Simulation summary

- triclinic (H3O)H2SO4(HSO4)·H2O (P1, No. 1): r²SCAN calculated bandgap energy 6.35 eV
- BaPbO2 (Cc): HSE calculated bandgap energy 2.76 eV
- CsNiPO4 (P-1): r²SCAN calculated bandgap energy 1.81 eV
- tetragonal Br2 Cl3 Cs2 Pd1 (I4/mmm, No. 139): HSEsol calculated bandgap energy 1.20 eV
- orthorhombic As2 Ba2 Zn1 (Ibam, No. 72): r2SCANh calculated bandgap energy 1.37 eV
- hexagonal O2 Sc2 Se1 (P6_3/mmc, No. 194): an optimally tuned hybrid with spin-orbit coupling calculated bandgap energy 2.61 eV
- rhombohedral Ac1 O4 Pu1 (R-3m, No. 166): r²SCAN calculated bandgap energy 1.01 eV
- tetragonal Cu2 F6 Rb1 (I4_1/amd, No. 141): r2SCAN+rVV10 calculated bandgap energy 0.00 eV
- monoclinic K1 S1 Sb1 Se1 (Cc, No. 9): HSE calculated bandgap energy 1.92 eV
- monoclinic Ca2 Na2 O5 Th1 (C2/m, No. 12): HSE calculated bandgap energy 5.49 eV
- tetragonal Bi2 Cs2 Sn1 (P4_2/mcm, No. 132): HSE calculated bandgap energy 0.70 eV
- trigonal Be1 O4 Pb3 (P-3, No. 147): HSE calculated bandgap energy 3.36 eV